DFT results

r²SCAN run on LaNbO4 (space group P2_1, No. 4) finished: energy of formation = -3.39 eV per atom
HSE run on WAl2C2 (space group P63/mmc), no spin finished: energy of formation = -0.08 eV per atom
r²SCAN run on Cs3VO4 (space group Pnma, No. 62) finished: energy of formation = -2.36 eV per atom
r2SCAN+rVV10 run on Ba3Bi2O (space group Pbam, No. 55) finished: energy of formation = -1.69 eV per atom